We ran r2SCAN on the cadmium tin telluride Cd3SnTe4 in #121 (remark: doubtful) and found that its mean electron effective mass is 0.27 m_e.

When Zn6S4SeTe in P3m1 is calculated with r2SCAN, the mean electron effective mass is 0.17 m_e.

When ScGe2SbSe5 in #8 is calculated with HLE17 (remark: doubtful), the mean electron effective mass is 0.51 m_e.

We ran PBEsol on PbTa2O6 in P4/mmm (remark: doubtful) and found that its mean electron effective mass is 0.43 m_e.

We ran mBJ on PbGe4SiN8 in #160 and found that its mean electron effective mass is 0.35 m_e.

We ran r2SCAN on ScMoN3 in Cmcm and found that its mean electron effective mass is 0.76 m_e.

We ran PBEsol on Al3As2Sb in #44 and found that its mean electron effective mass is 0.32 m_e.

When BaIn2Te3Se in #5 is calculated with PBEsol, the mean electron effective mass is 0.25 m_e.

We ran r2SCAN on CsPSSe2 in #71 (remark: doubtful) and found that its mean electron effective mass is 0.91 m_e.

We ran LDA on the yttrium lithium oxide YLiO2 in #194 and found that its mean electron effective mass is 0.49 m_e.

When aluminum orthoarsenate in #216 is calculated with r2SCAN-L, the mean electron effective mass is 0.53 m_e.

We ran r2SCAN on Ag2MgSiS3Se in #8 and found that its mean electron effective mass is 0.23 m_e.

We ran PBEsol on the barium zirconium tin oxide Ba3ZrSn2O9 in #164 and found that its mean electron effective mass is 0.33 m_e.

We ran HSE06 on Mg3ZnSeTe3 in #8 and found that its mean electron effective mass is 0.18 m_e.

When CdAl2Se3Te in #1 is calculated with r2SCAN, the mean electron effective mass is 0.21 m_e.

We ran MN15-L on SrSnH6 in Fm-3m and found that its mean electron effective mass is 0.55 m_e.